crystal, symmetry, functional, remark, result, measured
La2Co3Si, R-3m, r2SCAN, -, unscreened Drude plasma frequency ħω_p 3.95 eV; smallest principal value of unscreened ħω_p 3.54 eV; lowest plasmon energy ħω_pl 14.35 eV; total solar absorptance of an opaque surface 42 %; T_vis of a 10 nm film 18 %; hyperbolic bandwidth 0.00 eV, -
PaRuPH, P4/nmm, r2SCAN, -, ruthenium electric field gradient (V_zz) -0.93 ×10²¹ V/m²; Ru-site field-gradient asymmetry parameter 0.00; magnitude of C_Q(Ru) 10.4 MHz; Ru NQR frequency ν_NQR (highest line) 3.12 MHz; phosphorus electric field gradient (V_zz) 0.62 ×10²¹ V/m²; P-site field-gradient asymmetry parameter 0.00, -
KLiSrCl4, P2_1/m, HSE06, -, calculated bandgap energy 6.5 eV, -
BaCa2Ge3O9, P-1, r2SCAN, -, Bader volume averaged over Ba sites 24.4 Å^3; Bader volume averaged over Ca sites 12.1 Å^3; Bader volume averaged over Ge sites 8.0 Å^3; Bader volume averaged over O sites 15.8 Å^3, -
Sr2Pd3Sb2, C2/m, r2SCAN, -, per-atom electron population of the occupied Pd(4d) states 9.5; Pd 4d-band center vs. E_F (occupied states) -2.95 eV; per-atom electron population of the occupied Sb(5s) states 1.7; Sb 5s-band center vs. E_F (occupied states) -9.83 eV; per-atom electron population of the occupied Sb(5p) states 3.9; Sb 5p-band center vs. E_F (occupied states) -3.23 eV, -
Y(HF)(BF4)2F, P21/m, r2SCAN + spin-orbit coupling, -, spin splitting ΔE_VB 0.00 meV; VB spin-splitting coefficient α 0.00 eV Å; conduction-band spin splitting 0.00 meV; spin-splitting parameter α of the conduction band 0.00 eV Å, -
Sc2GaP, Cmcm, r2SCAN, -, real permittivity ε′ at 633 nm 7.5; imaginary permittivity ε″ at 633 nm 19, -
Hf2MnAl, P4/mmm, r2SCAN, -, magnitude of C_Q(Mn) 15.1 MHz; Mn NQR frequency ν_NQR (highest line) 4.53 MHz; aluminum electric field gradient (V_zz) -0.29 ×10²¹ V/m²; Al-site field-gradient asymmetry parameter 0.00; magnitude of C_Q(Al) 1.03 MHz; Al NQR frequency ν_NQR (highest line) 0.308 MHz, -
Mn4Pt15Ga, P4/mmm, r2SCAN, -, Mn-projected spin moment magnitude from a calculation with spin-orbit coupling 4.05 μ_B; net spin magnetisation including spin-orbit coupling 18.18 μB per formula unit, -
orthorhombic bismuth tantalate, -, HSE06, -, calculated bandgap energy 4.5 eV, BiTaO4 (phase not stated): band gap 2.7 eV
Sr2Rh3PtBi4, P-4m2, r2SCAN+rVV10, -, lightness in the CIE L*a*b* color space 73; a* value -2; CIELAB b* 12; CIELAB chroma C* 12, -
Li2SbBS4, Pmn2_1, r2SCAN shifted to the HSE06 gap, -, RI (long-wavelength limit) 2.71; optical permittivity ε_opt 7.37; index of refraction at 589 nm 3.21; long-wavelength refractive-index anisotropy 0.717; Δn(589 nm) 1.394; direct-transition absorption onset at α = 1 × 10⁴ cm⁻¹ 2.28 eV, -
Ir2Cu2Zn3, P-1, r2SCAN, -, D(E_F) with spin-orbit interaction 0.44 per eV per atom; cohesive energy with SOC 3.68 eV/atom, -
BaGaAlS4, P4/nbm, r2SCAN+rVV10, -, in-plane (ab) electron effective mass 0.50 m₀; m_e* along c 0.30 m₀, -
Ta3MoMn8, P3m1, r2SCAN, -, Mo-projected spin moment magnitude from a calculation with spin-orbit coupling 0.20 μ_B, -
Ni2Pd, I4/mmm, r2SCAN, -, formation enthalpy 0.0 eV/atom, -
SrLaPd2Sb2, P63/mmc, r2SCAN+rVV10, -, lightness in the CIE L*a*b* color space 70; a* value 0.00; CIELAB b* 3; CIELAB chroma C* 3, -
Cs4VTe4, P4_2/nmc, r2SCAN + spin-orbit coupling, -, V orbital magnetic moment (spin quantization axis along c) -0.040 μ_B; Te orbital magnetic moment (spin quantization axis along c) 0.004 μ_B; orbital moment per V atom (M ∥ a) -0.021 μ_B; orbital moment per Te atom (M ∥ a) 0.005 μ_B, -
NiAs-type AlAs, P63/mmc, r2SCAN, -, density of states at the Fermi level 0.14 per eV per atom, -
NiTaO4, P2/c, r2SCAN+U, -, conduction-band effective mass 0.86 m₀, -
La2MgAlSe5, Cmc2_1, r2SCAN+rVV10, -, cell volume per atom 25 Å3/atom, -
PtTi3Te6, R-3, r2SCAN, -, imaginary part of the interband dielectric function at 0.5 eV 56; imaginary part of the interband dielectric function at 0.75 eV 39; imaginary part of the interband dielectric function at 1 eV 19; imaginary part of the interband dielectric function at 1.25 eV 16; imaginary part of the interband dielectric function at 1.5 eV 18; imaginary part of the interband dielectric function at 2 eV 13, -
Sc2Zn3In3, P-6m2, r2SCAN, -, mean Bader charge on scandium atoms 1.41 e; mean Bader charge on zinc atoms -0.42 e; mean Bader charge on indium atoms -0.52 e, -
Ca2Ni2Au, Immm, r2SCAN, "metallic, and in good metals electrons carry most of the heat", "κ_e (Wiedemann–Franz, 300 K) 53 W/mK; Pugh ratio (K/G) 2.49; speed of longitudinal sound waves 4.18 km s⁻¹; transverse acoustic velocity 2.14 km s⁻¹; average elastic wave velocity v_m 2.40 km s⁻¹; Debye temperature θ_D 266 K; minimum phonon thermal conductivity 0.66 W/mK", -